DFT results

formula  space group  method  computed direct gap E_g^dir [eV]  computed band gap including spin-orbit coupling [eV]  computed minimum direct band gap with spin-orbit coupling [eV]
SrPb3S4  Cmmm, orthorhombic  HSE  1.19  0.51  0.51